Simulation summary

* Ho2CoGa8 in P4/mmm: DFT (r2SCAN) formation energy -0.49 eV per atom
* YMn2AlO2(BO3)2 in Pc, no. 7: hybrid DFT (HSE06) sizes of the largest moments within atomic spheres (Mn) 4.30 μB